Simulation summary

A (010)-oriented surface of titanium orthosilicate [Cmmm] (6.3 Å thin film) was studied in r²SCAN, where its E_surf equals 0.96 J/m2.
A (11-20)-oriented surface of In4AlP3As2 [R3m] (6.3 Å thin film) was studied in PET-OMAD-S+D3(BJ) (machine-learned potential), where its E_surf equals 0.95 J/m2.